Simulation summary

ωB97M-V//ωB97X-D3(BJ) run on gas-phase ion-pair formation e⁻ + GaH2(hmds) → GaH(hmds)⁺ + H⁻ + e⁻, hmds: bis(trimethylsilyl)amido (remark: not checked against measurements) finished: minimum energy thermochemically required for the reaction at 0 K = 8.45 eV
ωB97M-V//ωB97X-D3(BJ) run on the gas-phase ion-pair formation e⁻ + PMe2(NEtMe) → PMe(NEtMe)⁺ + CH3⁻ + e⁻ (remark: not checked against measurements) finished: minimum energy thermochemically required for the reaction at 0 K = 8.99 eV